Computed values

We ran optB86b-vdW on Mo substituting for Hf (site 2 of 2) in Hf2Zr2WC5 in R3m (1 in 6) (remark: doubtful: it includes the strain energy of another functional's geometry) and found that its substitution energy is 2.04 eV.